Experimentally, EuOBr (P4/nmm) has a density of 6.67 g/cm³. EuOBr (P4/nmm) was studied in r2SCAN+rVV10, where its density equals 6.71 g/cm^3, its energy above the convex hull of competing phases equals -111 meV atom⁻¹, its atomization energy per atom equals 4.99 eV atom⁻¹ and its D(E_F) equals 0.25 per eV per atom.
Within r²SCAN, Y2ZnSi3 (Imm2) is found to have a bulk elastic modulus of 95 GPa.